1. rhombohedral Ba2CaC6O6N6(01-12) (space group R-3, no. 148), O (out of BaO) termination above Ba (out of BaO) and C: r²SCAN outward displacement of the outermost O atoms relative to the slab centre 0.12 Å
2. orthorhombic scandium phosphide (Sc3P2) (space group Pnma, no. 62), (101) facet, P (out of Sc2P) termination above 2 Sc (out of Sc2P) and ScP: r²SCAN outward displacement of the outermost P atoms relative to the slab centre -0.28 Å
3. orthorhombic CaB2O4 (calcium metaborate) (space group Pbcn, no. 60), (101) facet, a half-occupied layer of O termination above BO, O, BO, 2 Ca, BO, O, BO and 2 O: r²SCAN outward displacement of the outermost O atoms relative to the slab centre -0.42 Å
4. orthorhombic barium copper oxide (BaCu3O4) (space group Cmmm, no. 65), (111) facet, O termination above Cu: r²SCAN outward displacement of the outermost O atoms relative to the slab centre -0.42 Å